Computed values

[HSE06 on r²SCAN geometries] amorphous phase of In-Ga-Zn-O with 5:1:6 cation stoichiometry, O atom (bonded to 3 In and 1 Zn; 3.33 Å from the defect) at interstitial H (charge -1; as H on metal; nearest metals In at 1.8 Å, In at 1.9 Å, In at 2.8 Å, Ga at 3.1 Å and In at 3.5 Å) (remark: such values missed their lab check; a learned potential made the glass; usually not the lowest form at this charge; includes a lasting rearrangement of the glass; the sign means little, as η is near 1): ¹⁷O quadrupole coupling constant (C_Q) = 3.39 MHz
[LAK on r²SCAN geometries] amorphous gallium-zinc oxide (5:1 Ga:Zn), O atom (neighbours Ga at 1.85 Å (which has 5 O), Ga at 1.90 Å (3 O), Zn at 1.97 Å (5 O); 3.24 Å from the defect) at an O vacancy (charge 0; the missing O was bonded to 3 Ga; nearest metals Ga at 1.5 Å, Ga at 1.7 Å, Ga at 2.9 Å, Ga at 3.0 Å and Zn at 3.5 Å) (remark: such values missed their lab check; a learned potential made the glass): ¹⁷O quadrupole coupling constant (C_Q) = 5.50 MHz, asymmetry parameter of the nuclear quadrupole interaction = 0.39
[LAK on r²SCAN geometries] amorphous In2O3, O atom (bonded to 3 In; 2.52 Å from the defect) at an O vacancy holding two H (charge 0; as two H on metals; the missing O was bonded to 3 In; nearest metals In at 2.2 Å, In at 2.3 Å, In at 2.4 Å, In at 3.2 Å and In at 3.2 Å) (remark: such values missed their lab check; a learned potential made the glass): ¹⁷O quadrupole coupling constant (C_Q) = 4.73 MHz
[LAK on r²SCAN geometries] amorphous In-Ga-Zn oxide (In:Ga:Zn = 5:1:3), O atom (bonded to 2 In and 1 Zn; 2.82 Å from the defect) at an O vacancy (charge +2; the missing O was bonded to 2 In and 2 Zn; nearest metals Zn at 2.4 Å, In at 2.6 Å, Zn at 2.6 Å, In at 2.7 Å and In at 3.3 Å) (remark: such values missed their lab check; a learned potential made the glass; includes a lasting rearrangement of the glass): ¹⁷O quadrupole coupling constant (C_Q) = 5.59 MHz
[HSE06 on r²SCAN geometries] amorphous Ga-Zn oxide (Ga:Zn = 2:1), O atom (bonded to 2 Ga and 1 Zn; 3.35 Å from the defect) at interstitial H (charge -1; as a hydroxyl; nearest metals Ga at 2.5 Å, Zn at 2.5 Å, Ga at 2.5 Å, Ga at 2.7 Å and Ga at 2.8 Å) (remark: such values missed their lab check; a learned potential made the glass; metals trap two of the electrons): ¹⁷O quadrupole coupling constant (C_Q) = 5.48 MHz
[HSE06 on r²SCAN geometries] amorphous phase of In-Ga-Zn-O with 1:2:1 cation stoichiometry, O atom (bonded to 2 In and 1 Ga at 1.85 to 2.12 Å), quenched structure 5, no defects (remark: such values missed their lab check; a learned potential made the glass): ¹⁷O quadrupole coupling constant (C_Q) = -3.65 MHz
[LAK on r²SCAN geometries] amorphous indium-gallium oxide (2:1 In:Ga), O atom (bonded to 2 In and 1 Ga; 3.97 Å from the defect) at an O vacancy (charge 0; the missing O was bonded to 4 In; nearest metals In at 1.8 Å, In at 2.1 Å, In at 2.3 Å, In at 2.7 Å and Ga at 3.7 Å) (remark: such values missed their lab check; a learned potential made the glass): ¹⁷O quadrupole coupling constant (C_Q) = 4.77 MHz
[r²SCAN] amorphous phase of In-Ga-Zn-O with 1:3:6 cation stoichiometry, O atom (of a hydroxyl; neighbours In at 2.10 Å (which has 5 O), Zn at 2.26 Å (5 O), In at 2.28 Å (5 O); H at 0.990 Å; 0.99 Å from the defect) at an O vacancy holding two H (charge +2; as one H on metal and a hydroxyl; the missing O was bonded to 3 In and 1 Zn; nearest metals In at 2.2 Å, In at 2.4 Å, Zn at 2.5 Å, In at 3.1 Å and In at 3.2 Å) (remark: such values missed their lab check; a learned potential made the glass): ¹⁷O quadrupole coupling constant (C_Q) = -5.22 MHz, asymmetry parameter of the nuclear quadrupole interaction = 0.39
[LAK on r²SCAN geometries] amorphous indium-zinc oxide (1:5 In:Zn), O atom (bonded to 3 In and 1 Zn; 2.74 Å from the defect) at an O vacancy with one H 2.6 Å away (charge +1; as H on metal; the missing O was bonded to 1 In and 3 Zn; the metals nearest to the vacant site are Zn at 2.4 Å, Zn at 2.6 Å, Zn at 2.7 Å, In at 2.9 Å and Zn at 3.1 Å) (remark: such values missed their lab check; a learned potential made the glass; includes a lasting rearrangement of the glass): ¹⁷O quadrupole coupling constant (C_Q) = -2.22 MHz
[HSE06 on r²SCAN geometries] amorphous Ga-Zn oxide (Ga:Zn = 1:1), O atom (bonded to 1 Ga and 2 Zn at 1.86 to 1.92 Å), defect-free, quenched sample 5 (remark: such values missed their lab check; a learned potential made the glass): ¹⁷O quadrupole coupling constant (C_Q) = 4.92 MHz
[r²SCAN] amorphous phase of In-Ga-Zn-O with 10:1:1 cation stoichiometry, O atom (bonded to 2 In, 1 Ga and 1 Zn; 3.87 Å from the defect) at interstitial H (charge -1; as a hydroxyl; nearest metals In at 2.4 Å, In at 2.7 Å, In at 2.8 Å, Ga at 2.9 Å and In at 3.4 Å) (remark: such values missed their lab check; a learned potential made the glass; the structure isn't a minimum in HSE06; it may ionize in a larger cell; metals trap two of the electrons, and in HSE06 such forms are almost never as stable as charge +1; includes a lasting rearrangement of the glass): ¹⁷O quadrupole coupling constant (C_Q) = -1.62 MHz, asymmetry parameter of the nuclear quadrupole interaction = 0.21
[HSE06 on r²SCAN geometries] amorphous phase of In-Ga-Zn-O with 1:3:2 cation stoichiometry, O atom (bonded to 2 Ga and 1 Zn at 1.85 to 2.19 Å), quenched structure 8, no defects (remark: such values missed their lab check; a learned potential made the glass): ¹⁷O quadrupole coupling constant (C_Q) = -3.46 MHz
[LAK on r²SCAN geometries] amorphous In-Ga-Zn oxide (In:Ga:Zn = 4:1:1), O atom (bonded to 1 In, 1 Ga and 2 Zn; 3.11 Å from the defect) at an O vacancy (charge +2; the missing O was bonded to 2 In, 1 Ga and 1 Zn; nearest metals Zn at 2.2 Å, Ga at 2.3 Å, In at 2.5 Å, In at 2.5 Å and Ga at 3.2 Å) (remark: such values missed their lab check; a learned potential made the glass; includes a lasting rearrangement of the glass; the sign means little, as η is near 1): ¹⁷O quadrupole coupling constant (C_Q) = -2.78 MHz
[LAK on r²SCAN geometries] amorphous In-Zn oxide (In:Zn = 2:1), O atom (bonded to 4 In; 3.63 Å from the defect) at an O vacancy with one H 3.8 Å away (charge -1; as H on metal; the missing O was bonded to 3 In and 1 Zn; the metals nearest to the vacant site are Zn at 1.8 Å, In at 1.8 Å, In at 2.2 Å, Zn at 2.9 Å and In at 3.2 Å) (remark: such values missed their lab check; a learned potential made the glass; it may ionize in a larger cell; metals trap two of the electrons, and in HSE06 such forms are almost never as stable as charge +1): ¹⁷O quadrupole coupling constant (C_Q) = -1.42 MHz
[r²SCAN] amorphous In-Zn oxide (In:Zn = 1:2), O atom (bonded to 3 In and 1 Zn at 2.13 to 2.33 Å), defect-free, quenched sample 7 (remark: such values missed their lab check; a learned potential made the glass): ¹⁷O quadrupole coupling constant (C_Q) = -2.94 MHz, asymmetry parameter of the nuclear quadrupole interaction = 0.31
[HSE06 on r²SCAN geometries] amorphous In-Zn oxide (In:Zn = 1:1), O atom (bonded to 4 In; 3.51 Å from the defect) at interstitial H (charge +1; as a hydroxyl; nearest metals In at 2.6 Å, In at 2.7 Å, In at 2.8 Å, Zn at 3.0 Å and In at 3.1 Å) (remark: such values missed their lab check; a learned potential made the glass): ¹⁷O quadrupole coupling constant (C_Q) = -1.65 MHz
[r²SCAN] amorphous In-Ga-Zn oxide (In:Ga:Zn = 2:1:2), O atom (bonded to 3 In and 1 Ga at 2.04 to 2.29 Å), defect-free, quenched sample 7 (remark: such values missed their lab check; a learned potential made the glass): ¹⁷O quadrupole coupling constant (C_Q) = -2.86 MHz, asymmetry parameter of the nuclear quadrupole interaction = 0.27
[HSE06 on r²SCAN geometries] amorphous In-Ga-Zn oxide (In:Ga:Zn = 3:1:1), O atom (bonded to 2 In, 1 Ga and 1 Zn at 1.80 to 2.23 Å), defect-free, quenched sample 7 (remark: such values missed their lab check; a learned potential made the glass): ¹⁷O quadrupole coupling constant (C_Q) = -3.62 MHz
[HSE06 on r²SCAN geometries] amorphous phase of In-Ga-Zn-O with 1:4:1 cation stoichiometry, O atom (bonded to 2 Ga and 1 Zn; 2.73 Å from the defect) at an O vacancy holding two H (charge 0; as two H on metals; the missing O was bonded to 3 Ga; nearest metals Ga at 2.1 Å, Ga at 2.3 Å, Ga at 2.9 Å, Zn at 3.0 Å and Ga at 3.2 Å) (remark: such values missed their lab check; a learned potential made the glass; includes a lasting rearrangement of the glass): ¹⁷O quadrupole coupling constant (C_Q) = 4.20 MHz
[LAK on r²SCAN geometries] amorphous gallium-zinc oxide (1:5 Ga:Zn), O atom (bonded to 2 Ga and 2 Zn; 3.13 Å from the defect) at an O vacancy holding one H (charge +1; as H on metal; the missing O was bonded to 1 Ga and 2 Zn; nearest metals Zn at 1.7 Å, Zn at 1.8 Å, Ga at 2.9 Å, Zn at 3.0 Å and Zn at 3.5 Å) (remark: such values missed their lab check; a learned potential made the glass): ¹⁷O quadrupole coupling constant (C_Q) = -1.66 MHz
[LAK on r²SCAN geometries] amorphous Ga2O3, O atom (bonded to 3 Ga; 2.98 Å from the defect) at interstitial H (charge -1; as a hydroxyl; nearest metals Ga at 2.4 Å, Ga at 2.6 Å, Ga at 2.8 Å, Ga at 2.8 Å and Ga at 2.9 Å) (remark: such values missed their lab check; a learned potential made the glass; metals trap two of the electrons): ¹⁷O quadrupole coupling constant (C_Q) = 6.03 MHz
[HSE06 on r²SCAN geometries] amorphous indium-gallium oxide (1:5 In:Ga), O atom (bonded to 1 In and 2 Ga; 3.68 Å from the defect) at interstitial H (charge -1; as a hydroxyl; nearest metals Ga at 2.3 Å, Ga at 2.6 Å, In at 2.7 Å, Ga at 2.8 Å and Ga at 3.1 Å) (remark: such values missed their lab check; a learned potential made the glass; metals trap two of the electrons, and in HSE06 such forms are almost never as stable as charge +1): ¹⁷O quadrupole coupling constant (C_Q) = 5.03 MHz
[r²SCAN] amorphous phase of In-Ga-Zn-O with 1:1:2 cation stoichiometry, O atom (bonded to 2 Ga and 1 Zn; 3.85 Å from the defect) at an O vacancy with one H 4.3 Å away (charge -1; as H on metal; the missing O was bonded to 2 In and 2 Zn; the metals nearest to the vacant site are In at 1.7 Å, Zn at 1.9 Å, Zn at 2.0 Å, Zn at 2.6 Å and Zn at 3.3 Å) (remark: such values missed their lab check; a learned potential made the glass; it may ionize in a larger cell; metals trap two of the electrons, and in HSE06 such forms are almost never as stable as charge +1; includes a lasting rearrangement of the glass): ¹⁷O quadrupole coupling constant (C_Q) = -4.27 MHz, asymmetry parameter of the nuclear quadrupole interaction = 0.52
[LAK on r²SCAN geometries] amorphous phase of In-Ga-Zn-O with 2:1:1 cation stoichiometry, O atom (bonded to 1 In and 2 Ga; 2.68 Å from the defect) at an O vacancy holding one H (charge -1; as H on metal; the missing O was bonded to 3 In and 1 Zn; nearest metals In at 1.8 Å, In at 2.1 Å, Zn at 2.2 Å, In at 2.3 Å and Ga at 3.2 Å) (remark: such values missed their lab check; a learned potential made the glass; it may ionize in a larger cell; metals trap two of the electrons, and in HSE06 such forms are almost never as stable as charge +1): ¹⁷O quadrupole coupling constant (C_Q) = 5.22 MHz